Computed values

Calculations on BaSrBiInS5 [Cmc21] with SG4 yield a heat of formation of -1.22 eV atom⁻¹.